DFT (PBEsol) predicts that monoclinic Au3O4 [P2_1/c] has a formation energy of -0.08 eV/atom.

r²SCAN+D3(BJ)-ATM gives RbScTe2 [R-3m] a formation energy of -1.49 eV/atom.

DFT (PBEsol) predicts that PbCl2F [I4/mmm] has a formation energy of -1.23 eV/atom.

DFT (PBEsol) predicts that cubic Ce2SO3 [Pn-3m] has a formation energy of -2.70 eV/atom.